Computed values

Formula & Space group & Theory & Heat of formation [eV per atom] \\
\hline
ordered In0.5AlGa0.5O3 & No. 8 & SevenNet-0 (machine-learned potential) & -2.4 \\
ordered In0.5Al0.5GaO3 & No. 8 & MACE-MPA-0 (machine-learned potential) & -2.2 \\